Calculated properties

With r²SCAN+U shifted to the HSE06 gap, we obtain for rubidium hexafluorocobaltate(III) (Rb3CoF6) in P-1 a n (λ = 589 nm, E at 37° to b) of 1.48, an index of refraction at 589 nm for light polarized 39° from the c-axis of 1.49 and a refractive index n at 20° from [100] (λ = 589 nm) of 1.50.

With r²SCAN+rVV10 shifted to the HSE06 gap, we obtain for Ca1 Se4 Y2 in Pnma a n_a(589 nm) of 2.72, an index of refraction along b at a wavelength of 589 nm of 2.75 and a c-axis refractive index at 589 nm of 2.65.